Simulation summary

hexagonal Al6CuCo (P-6m2); GGA-PBEsol; volume 14.5 Å³ per atom
Ta3B4 (Immm); LDA (remark: doubtful: it includes the strain energy of another functional's geometry); energy of formation -0.82 eV per atom
hexagonal LiInO2 (P6_3/mmc); r²SCAN (remark: doubtful); hole mass (harmonic mean over directions) 1.826 m_e
tetragonal RhTi2 (I4/mmm), ε_[001] = +1.5%, uniaxial; revTPSS; density of states within about 0.2 eV of the Fermi level 0.455 states/eV per atom; mean Fermi velocity 4.213 10⁵ m/s
cubic NbAlCa2O6 (Fm-3m); vdW-DF2 (remark: without LO-TO splitting); top optical phonon 846 cm⁻¹
orthorhombic NbScBa2O6 (Amm2), under biaxial strain of -1.5% in the (010) plane; GGA-PBEsol; energy relative to the unstrained cell 6.285 meV/atom; mean in-plane stress, positive in tension -4.666 GPa
cubic PbSnMo6 (Pm-3); WC; density of states within about 0.2 eV of the Fermi level 0.594 states/eV per atom
trigonal BeCd5Se4Te2 (P3m1); r²SCAN; elastic constant C11 46.25 GPa; elastic constant C12 55.38 GPa; elastic constant C13 36.03 GPa; elastic constant C33 94.58 GPa; elastic constant C44 11.76 GPa